First-principles data

Q: What does harmonic transition-state theory on RPBE//rev-vdW-DF2 give for the reaction Rh(EtCp)(cod)* + O* → Rh(cod)* + cyclo[C(CH2CH3)(O)CHCHCHCH]* on Rh(111) (cod: 1,5-cyclooctadiene) (remark: the path may rise further; only an estimate, as no saddle converged)?
A: The log10 of the site-normalized forward rate constant in s⁻¹ at unit coverages, 200 °C is 5.5, the log10 of the site-normalized forward rate constant in s⁻¹ at unit coverages, 300 °C is 6.7, the log10 of the site-normalized forward rate constant in s⁻¹ at unit coverages, 400 °C is 7.5 and the log10 of the backward rate constant in site⁻¹ s⁻¹ at 300 °C and unit coverages is 1.7.

Q: What does B2GP-PLYP-D3(BJ)//ωB97X-D3(BJ) give for the gas-phase dissociative electron attachment e⁻ + Ni(OH)(acac) → Ni(OH)⁻ + acac (acac: acetylacetonato) (remark: not checked against measurements; a ground state's spin is unsure)?
A: The thermodynamic energy threshold E_thr at 0 K is 3.52 eV.

Q: What does r2SCAN-D4//ωB97X-D3(BJ) give for gaseous IrCl (name: iridium monochloride) (remark: not checked against measurements; includes a large, rough spin-orbit shift; a ground state's spin is unsure)?
A: The EA (adiabatic) is 1.94 eV and the vertical detachment energy (VDE) of the anion is 2.22 eV.

Q: What does transition-state theory on optB88-vdW//r2SCAN+rVV10 give for the reaction Ru(tmm)(CO)3 → Ru(tmm)(CO)2* + CO* (Ru(tmm)(CO)3 = tricarbonyl(trimethylenemethane)ruthenium) at a full inhibitor layer of isopropanol (bound by iPrOH → C3H7O* + ½ H2; 3.8 per nm²), less one molecule per cell, on clean Ru(0001) surface (1.57 nm² periodic slab, gas held at 10 Pa) (remark: not checked against measurements; an unconfirmed saddle; the inhibitors move aside, over an unknown barrier; the product can fall back, so it assumes a further step that takes 1 s; with estimated vibrations)?
A: The log10 of the net rate per site in s⁻¹ at 150 °C, ignoring competing reactions is 0.8, the log10 of the net rate per site in s⁻¹ at 250 °C, ignoring competing reactions is 0.7 and the log10 of the net rate per site in s⁻¹ at 350 °C, ignoring competing reactions is 0.5.

Q: What does r2SCAN-D4//PBE0-D3(BJ) give for the gas-phase reaction ZnCl(NMe2) → ZnCl + NMe2 (remark: not checked against measurements)?
A: The enthalpy of bond dissociation at 298 K is 254.6 kJ mol⁻¹.

Q: What does LAK on r2SCAN geometries give for an H atom (neighbours Zn at 1.68 Å (which has 3 O), Ga at 1.72 Å (4 O); nearest O at 2.44 and 2.45 Å) at interstitial H (charge -1; as H on metal; nearest metals Zn at 1.7 Å, Ga at 1.7 Å, Zn at 3.1 Å, Ga at 3.2 Å and Zn at 3.2 Å) in amorphous oxide of Ga and Zn in the atomic ratio 5:1 (remark: such values missed their lab check, which had only other elements; a learned potential made the glass; usually not the lowest form at this charge; includes a lasting rearrangement of the glass)?
A: The quadrupolar coupling C_Q(²H) is 0.080 MHz and the asymmetry parameter of the nuclear quadrupole interaction is 0.18.

Task: estimate the HSE06 on r2SCAN geometries result for a Ga atom (bonded to 4 O at 1.80 to 1.88 Å) (the 3rd highest in coupling of 3 such) in InGaZnO4 in the amorphous phase (defect-free, melt-quenched sample 3) (remark: such values missed their lab check; a learned potential made the glass).
Answer: ⁷¹Ga QCC (C_Q) -13.7 MHz

Task: estimate the ωB97M-V/C-PCM//B3LYP-D4 result for the reaction of H3PO4 with SiF(OH)3 in aqueous solution to form HF and Si(OH)3(OP(O)(OH)2) (non-ionized species at 1 mol·L⁻¹ in pure water, solvent not modeled explicitly) (remark: checked against only a few measurements).
Answer: reaction free energy at 25 °C 37.4 kJ mol⁻¹

Task: estimate the BEEF-vdW on rescaled rev-vdW-DF2 geometries result for H_ad on ScSi(010) (Sc termination) (axes c < a < b, 1.7 H atoms/nm², most stable site) (remark: the same calculation in rev-vdW-DF2 missed its lab check on pure metals).
Answer: adsorption energy of H relative to ½ H2(g) (negative = exothermic) -0.24 eV

Task: estimate the harmonic transition-state theory on r2SCAN+rVV10//rev-vdW-DF2 result for the reaction MoF5* + B* → MoF4* + BF* on Mo(110) precovered with 23.2 B per nm² (1.12 nm² cell) (remark: the same calculation in rev-vdW-DF2 missed its lab check on clean surfaces' barriers; an adsorbed state may be short-lived; a ligand has nearly left the adsorbed molecule; the barrier may be too high, as the path starts above the reactants' lowest state; only an estimate, as no saddle converged).
Answer: log10 of the backward rate constant in site⁻¹ s⁻¹ at 300 °C and unit coverages -13.5

Task: estimate the r²SCAN result for F on O's site in amorphous In-Ga oxide (In:Ga = 3:1) (at an O site originally bonded to In at 2.15 Å, In at 2.16 Å, In at 2.17 Å, In at 2.21 Å, Fermi level at the conduction band minimum, against ½F2 and ½O2) (remark: a learned potential made the glass; not checked against measurements; one site in one model).
Answer: defect formation energy E^f[X^q] for q = +1 -0.80 eV

Q: What does PBE0-D3(BJ) on r2SCAN+rVV10 geometries give for the reaction La-O + NH3 → La-NH2 + H-O of one molecule with one La-O bond in amorphous LaAlO3 (at one 2.79 Å bond picked for a low transition state, with the attacked La bonded to 6 O, and the leaving O to 4 La at angles of 87°, 127° and 130° to the bond) (remark: barely checked against measurements; a learned potential made the glass; other bonds change too; probably about 0.2 eV too low, to judge by coupled cluster on molecules; the search is unsure in glasses with a metal; the attacked bond doesn't fully break)?
A: The transition-state energy relative to the gas-phase molecule and pristine glass is -0.56 eV and the activation energy E_a from the lowest-energy pre-reaction state at the bond is 0.45 eV.

Task: estimate the rev-vdW-DF2 result for the elementary step SiClF3* + * → SiClF2* + F* on NbSi2(10-12) with Si termination.
Answer: breaking Si-F bond distance at the TS 1.72 Å, imaginary frequency of the transition state (magnitude, rigid slab) 71 1/cm, q_Bader(ads) at the TS -0.38 e and zero-point energy correction to the forward activation energy -0.04 eV

Q: What does a collision-limit estimate on CCSD(T)//PBE0-D3(BJ) give for the gas-phase reaction Ru(C6H6)(C4H6) → Ru(C4H6) + C6H6 (C4H6: butadiene) (remark: not checked against measurements)?
A: The log₁₀ of the upper-bound high-pressure-limit rate coefficient in s⁻¹ at 200 °C is -17.4, the log₁₀ of the upper-bound high-pressure-limit rate coefficient in s⁻¹ at 300 °C is -11.1 and the log₁₀ of the upper-bound high-pressure-limit rate coefficient in s⁻¹ at 400 °C is -6.7.

Q: What does r2SCAN+rVV10 give for the reaction Si-C + HF → Si-F + H-C of one molecule with one Si-C bond in hydrogenated a-SiCN containing 39 atom % H (Si36N22C28H54 supercell) (at one 1.91 Å bond picked as typical, with the attacked Si bonded to 1 N and 3 C, and the leaving C to 4 Si at angles of 99°, 102° and 108° to the bond, with the molecule beside it, before it reacts) (remark: the glass is a bond-switching model)?
A: The Si···C separation of the attacked centre and the leaving atom is 1.91 Å, the Si···F separation of the attacked centre and the guest molecule's F is 3.22 Å, the F(molecule)–H(transferred) distance is 0.99 Å and the distance between the leaving C and the transferred H is 2.92 Å.

Q: What does transition-state theory on HSE06-D3(BJ)//r2SCAN+rVV10 give for Mo(C6H6)2 adsorbed on a full inhibitor layer of bis(dimethylamino)dimethylsilane (bound by SiMe2(NMe2)2 + H* → SiC4H12N* + C2H7N; 2.1 per nm²) on amorphous SiO2 with 4.1 OH per nm² (1.45 nm² cell) (remark: not checked against measurements; a structure isn't fully relaxed; one patch of a glass that a learned potential made; the slab has a lower form; with estimated vibrations)?
A: The Arrhenius activation energy for molecular desorption (250 °C) is 0.68 eV, the log10 of the rate constant for non-dissociative desorption in s⁻¹ at 150 °C is 8.3, the log10 of the rate constant for non-dissociative desorption in s⁻¹ at 250 °C is 9.9 and the log10 of the rate constant for non-dissociative desorption in s⁻¹ at 350 °C is 10.9.